compound & symmetry & system & functional & result \\
\hline
HAlSeO5 & C2/c & on the lattice of HAlSO5 & DSH & theoretical band gap 7.89 eV \\
Al$_{5}$Ni$_{3}$IrRu & Cm & - & HSE & volume 13.4 Å³/atom \\